Crystal & System & Method & Remark & Result \\
\hline
amorphous SiO$_2$ slab terminated with OH at an areal density of 4.1 nm⁻² & etch step (*O)SiCl3 + HCl(g) + H2O(g) → *OH + H2O(g) + SiCl4(g) (HCl breaking the last Si-O back bond, with H2O as the proton's relay; once the site has reacted with 2 HCl), 1.45 nm² slab cell, reaction at the Si with starting bonds of 1.61 Å to O and 2.01, 2.03 and 2.04 Å to Cl, of which the 1.61 Å one is cleaved & HSE06-D3(BJ)//r²SCAN+rVV10 with a CCSD(T) cluster correction & not checked against measurements; one patch of a glass that a learned potential made; one site of one small amorphous model; the surface is metastable, as it has a lower form & ΣE(isolated products) − ΣE(isolated reactants) 0.40 eV; relative energy of the adsorbed product state (separated reactants = 0) -0.21 eV; ΔE for desorbing both volatile reaction products 0.61 eV \\
gaseous FeCl & - & r²SCAN-D4//PBE0-D3(BJ) & a ground state's spin is unsure & energy of the sextet relative to the quartet -10.2 kJ/mol \\
pair of neutral F and Al atoms in vacuum & lowest-energy electronic solution found, classical scattering integral over the repulsive part of the pair potential, energy as E$_{CM}$ & scalar-relativistic Hartree-Fock & not checked against measurements & diffusion cross-section Q⁽¹⁾ at E = 100 eV 2.14 Å²; diffusion cross-section Q⁽¹⁾ at E = 300 eV 1.11 Å²; diffusion cross-section Q⁽¹⁾ at E = 1000 eV 0.455 Å²; diffusion cross-section Q⁽¹⁾ at E = 3000 eV 0.181 Å² \\
cubic diamond (carbon) & H in an interstitial position (H$_\text{i}$), charge 0, spin 1/2, about D3d symmetry, nucleus: C with 4 C at 1.54 to 1.56 Å, 2.53 Å from the atom with the most spin, mean of 12 alike & HSE06 & - & ¹³C Fermi contact term a 5.88 MHz; ¹³C anisotropic hyperfine parameter b (A∥ = a + 2b) 0.81 MHz; net unpaired spin inside the atomic Voronoi polyhedron 0.005 electrons; s-orbital spin population in the atom's PAW sphere 0.001 electrons; PAW-sphere p spin population of the atom 0.002 electrons \\